Calculated properties

Pt2InTe3 in P-3m1, no. 164; r2SCAN+rVV10; Fermi-level DOS including spin-orbit effects: 0.27 per eV per atom
La2Mg4PtCu in Amm2, no. 38; r2SCAN; Fermi-level DOS including spin-orbit effects: 0.50 per eV per atom; cohesion energy calculated with SO coupling: 3.40 eV/atom
ScRu2Sn2 in Pmmn, no. 59; r2SCAN; Fermi-level DOS including spin-orbit effects: 0.57 per eV per atom
La5Fe2Bi in Fmmm, no. 69; r2SCAN; Fermi-level DOS including spin-orbit effects: 0.62 per eV per atom
Mg2Ir in I4/mcm; r2SCAN; Fermi-level DOS including spin-orbit effects: 0.54 per eV per atom; cohesion energy calculated with SO coupling: 3.60 eV/atom
Fr2NaMnAs2 in Ibam, no. 72; r2SCAN+rVV10; Fermi-level DOS including spin-orbit effects: 0.21 per eV per atom
NTe2O7 in Pnma; r2SCAN+rVV10; Fermi-level DOS including spin-orbit effects: 0.21 per eV per atom
Ca2Sn3Bi3 in P-62m, no. 189; r2SCAN+rVV10; Fermi-level DOS including spin-orbit effects: 0.42 per eV per atom
Ba2Pt3ZnSi4 in P-4m2, no. 115; r2SCAN; Fermi-level DOS including spin-orbit effects: 0.44 per eV per atom
YMg3Sn6 in P21/m; r2SCAN; Fermi-level DOS including spin-orbit effects: 0.36 per eV per atom
Sc2WRu3 in P-3m1; r2SCAN; Fermi-level DOS including spin-orbit effects: 0.22 per eV per atom; cohesion energy calculated with SO coupling: 6.13 eV/atom
La12Ni6Sb in Im-3, no. 204; r2SCAN; Fermi-level DOS including spin-orbit effects: 1.16 per eV per atom
YNiAu in C2/m, no. 12; r2SCAN; Fermi-level DOS including spin-orbit effects: 0.68 per eV per atom
AuSnSe4 in C2/m, no. 12; r2SCAN+rVV10; Fermi-level DOS including spin-orbit effects: 0.29 per eV per atom
TaCoB in P21/m, no. 11; r2SCAN; Fermi-level DOS including spin-orbit effects: 0.37 per eV per atom; cohesion energy calculated with SO coupling: 6.71 eV/atom
Pd2Pt8Ge in C2/m, no. 12; r2SCAN; Fermi-level DOS including spin-orbit effects: 1.03 per eV per atom
TaV2Sb in P42/mmc, no. 131; r2SCAN; Fermi-level DOS including spin-orbit effects: 0.34 per eV per atom
Pd3PtIn4 in R-3m, no. 166; r2SCAN; Fermi-level DOS including spin-orbit effects: 0.32 per eV per atom
VMnIrAl in F-43m, no. 216; r2SCAN; Fermi-level DOS including spin-orbit effects: 0.11 per eV per atom; cohesion energy calculated with SO coupling: 5.04 eV/atom
TaMoRuPt in Pmmm, no. 47; r2SCAN; Fermi-level DOS including spin-orbit effects: 0.68 per eV per atom
CuSnSb in F-43m, no. 216; r2SCAN; Fermi-level DOS including spin-orbit effects: 0.18 per eV per atom
Ta2FePt9 in P4/mmm, no. 123; r2SCAN; Fermi-level DOS including spin-orbit effects: 0.19 per eV per atom; cohesion energy calculated with SO coupling: 6.06 eV/atom
Mn2Pd2PtCu2 in C2/m, no. 12; r2SCAN; Fermi-level DOS including spin-orbit effects: 0.45 per eV per atom
NbPd2Pt4 in C2/m, no. 12; r2SCAN; Fermi-level DOS including spin-orbit effects: 0.78 per eV per atom